Computed values

When Ca on Ga's site next to Cd on Ga's site in wurtzite GaN (space group P63mc) (in its lowest form at each charge) is calculated with HSE06 hybrid DFT (remark: the spin is unsure; not checked against measurements), the relaxation volume ΔV_rel of the 0 charge state is 19.8 Å³, the biaxial strain coefficient of the formation energy, (001) plane, tensile strain positive, charge state q = 0 is -454 meV/% and the ∂E_form/∂ε for [100] uniaxial loading with free lateral relaxation, tensile strain positive, charge 0 is -154 meV/%.

We ran DD-r²SCAN on Ta_Hf–N_i in monoclinic hafnium dioxide (space group P21/c, No. 14) (in its lowest form at each charge) (remark: the pair may not be bound; not checked against measurements) and found that its defect relaxation volume in charge state +2 at E_F = E_VBM is -2.9 Å³, its relaxation volume for q = +2, E_F at the CBM is -0.4 Å³, its sensitivity of the defect formation energy to biaxial tensile strain in the (001) plane, charge state +2, electron chemical potential at the VBM is 4 meV/% and its formation energy change per unit tensile strain under [100] uniaxial stress, q = +2, E_F at the valence band maximum is 79 meV/%.

When Be on C's site next to N on C's site in C (space group Fd-3m) (in its lowest form at each charge) is calculated with HSE06 hybrid DFT, the defect relaxation volume in charge state +1 at E_F = E_VBM is 3.5 Å³, the relaxation volume for q = +1, E_F at the CBM is 4.4 Å³, the sensitivity of the defect formation energy to biaxial tensile strain in the (001) plane, charge state +1, electron chemical potential at the VBM is -182 meV/%, the dE_f/dε for uniaxial stress ∥ [110] (ε > 0 in tension, q = +1, E_F = E_VBM, min. over orientations) is -118 meV/% and the maximum strain derivative of the defect formation energy over orientations, uniaxial tension along [110], charge state +1, Fermi level at the VBM is -62 meV/%.

When Si_Al–Y_Al in alpha-aluminium oxide (in its lowest form at each charge) is calculated with HSE06 hybrid DFT (remark: not checked against measurements), the defect relaxation volume in charge state +1 at E_F = E_VBM is 9.7 Å³, the relaxation volume for q = +1, E_F at the CBM is 17.9 Å³, the sensitivity of the defect formation energy to biaxial tensile strain in the (001) plane, charge state +1, electron chemical potential at the VBM is -263 meV/% and the formation energy change per unit tensile strain under [100] uniaxial stress, q = +1, E_F at the valence band maximum is -92 meV/%.